Calculated properties

PET-MAD-S 1.6 (machine-learned potential) gives AlGa₃In₂As₆ (C222) (-1.5% biaxial strain parallel to (001)) an atomic volume of 24.2 A^3/atom. HSE06 predicts that TaCs₂Cl₄I₂ (I4/mmm) has an E_f of -1.54 eV per atom. SevenNet-0 (machine-learned potential) gives FeCoPd4Ni5 (Cm) (+3% biaxial strain in the (001) plane) an atomic volume of 12.8 A^3/atom. PBEsol predicts that Co₂CrMn₅Mo₄ (C2/m) has an atomic volume of 11.9 A^3/atom. HSE06 predicts that HgSb₂SeSCl₂ (Cm) has a calculated band gap E_g of 1.10 eV. optB88-vdW predicts that SiCl3 (R-3) (-2.4% biaxial strain in the (0001) plane, other dimensions held) (remark: doubtful) has a CBM effective mass of 1.29 m_e. PET-MAD-S 1.6+D3(BJ) (machine-learned potential) predicts that NOClF₄ (I4cm) has an atomic volume of 13.8 A^3/atom. LDA+U predicts that NaFeO6I (P312) (at 5 GPa) has a largest local spin magnetic moment μ_spin of 3.555 μB.